At the DFT (r2SCAN) level, glassy silicon calcium oxynitride (Si0.93Ca0.07O1.452N0.319) (remark: a learned potential made the glass) shows a static k value of 5.23.
According to r²SCAN+D3, glassy Te0.631Se0.199Sb0.09Si0.08 (remark: a learned potential made the glass) has a formation energy per atom of -0.0191 eV per atom.
According to r²SCAN+rVV10, amorphous Si77Al18Ba5 oxide (remark: a learned potential made the glass) has a gravimetric density of 2.465 g/cm³, an elastic modulus of 64.2 GPa, an average cation coordination number of 4.17, an average bond length of 1.750 Å and a formation energy per atom of -3.01 eV per atom.
At the r²SCAN with HSE06's shift level, glassy Te0.54Si0.46 (remark: a learned potential made the glass; this method failed a lab check: Tauc gap, between like materials) shows a theoretical optical band gap E_g from the Tauc plot of 1.17 eV.
According to r²SCAN with HSE06's shift, amorphous Sb50Se50 (remark: a learned potential made the glass; this method failed a lab check: Tauc gap, between like materials) has a theoretical optical band gap E_g from the Tauc plot of 0.908 eV.
According to DFT (r2SCAN), glassy Hf0.72Zr0.17Ba0.11O1.89 (remark: a learned potential made the glass) has a static k value of 17.7.
At the DFT (r2SCAN) level, glassy Se0.48Ge0.38Ga0.14 (remark: a learned potential made the glass) shows a static k value of 18.1.
According to r²SCAN with HSE06's shift, glassy Si0.44Te0.39Ge0.17 (remark: a learned potential made the glass; this method failed a lab check: Tauc gap, between like materials) has a theoretical optical band gap E_g from the Tauc plot of 0.855 eV.
At the r²SCAN+rVV10 level, glassy Se0.7Ge0.14As0.11Sb0.05 (remark: a learned potential made the glass) shows a gravimetric density of 4.392 g/cm³, an elastic modulus of 14.5 GPa, a mean coordination number of 2.45, an average bond length of 2.423 Å and a formation energy per atom of -0.110 eV per atom.
According to a learned potential, glassy Se0.765Te0.085Si0.08Sb0.07 has a specific mass of 4.238 g/cm³ and an atomic density (N) of 31.11 atoms/nm³.
At the r²SCAN with HSE06's shift level, glassy silicon yttrium oxynitride (Si0.76Y0.24O0.681N0.799) (remark: a learned potential made the glass) shows a theoretical optical band gap E_g from the Tauc plot of 4.63 eV and a refractive index (633 nm) of 1.932.
At the r²SCAN with HSE06's shift level, glassy Te0.61Ge0.21Ga0.18 (remark: a learned potential made the glass; this method failed a lab check: Tauc gap, between like materials) shows a theoretical optical band gap E_g from the Tauc plot of 0.622 eV.